When a H interstitial in cubic gallium monoarsenide (q = -1, defect density 1×10²⁰ cm⁻³, RTA at 300 K, without phonon-carrier scattering) is calculated with r²SCAN + T-matrix and Boltzmann transport (remark: this method missed its lab check on dopants that give free carriers; the defect's scattering is probably a little low), the frequency below which phonons carry 50% of the heat is 1.4 THz and the phonon MFP at 50% thermal conductivity accumulation is 200 nm.

We ran r²SCAN+rVV10 on a surface Zr atom (bonded to 6 O, and to Cl of the adsorbate; 1.3 Å below the adsorbate-free surface's top heavy atom; one of 4 alike) beside reacted Si2Cl6 (split into Cl4Si2 (on O and Zr) and 2 × Cl (on Zr)) on clean (1̄11)-oriented monoclinic ZrO₂ surface (adsorption density 0.75 nm⁻²) (remark: other products may be lower) and found that its minimum bond distance r_min(Zr–O) is 2.07 Å, its largest bond length d(Zr–O) is 2.23 Å and its distance from surface Zr to the bonded Cl atom of the adsorbate is 2.54 Å.

When the reaction 2 Ru(dmbd)(CO)3(g) + 3 SiH4(g) → Ru2Si3(s) + 4 CH3CCH(g) + 6 CO(g) + 8 H2(g) (dmbd: 2,3-dimethylbutadiene) is calculated with rev-vdW-DF2 (remark: this method missed its lab check, putting depositions too far uphill), the ZPE-uncorrected reaction energy (electronic energies only) is 9.84 eV, the reaction free energy at 200 °C with each gas at 1 bar is -0.02 eV, the reaction free energy at 300 °C with each gas at 1 bar is -1.82 eV and the reaction free energy at 400 °C with each gas at 1 bar is -3.61 eV.

When the reaction Si-CH3 + H2O → Si-OH + CH4 of one molecule with one Si-CH3 bond in organosilica glass (SiCOH) with equimolar CH3 and Si (model composition Si₂₂C₂₂O₃₃H₆₆) (one bond chosen as representative, 1.84 Å long, coordination 3 O + 1 C at the attacked Si and 3 H + 1 Si at the leaving C, angles to the bond at that C 111°, 111°, 111°) is calculated with transition-state theory on r²SCAN+rVV10 (remark: not checked against measurements; the glass is a bond-switching model; may be several orders of magnitude too high; no tunnelling or back reaction), the log10 of the rate constant in s⁻¹ from the pre-reaction complex at 25 °C is -25.8 and the log10 of the reaction rate per bond in s⁻¹ at 25 °C, in equilibrium with the gas at 1 bar is -25.8.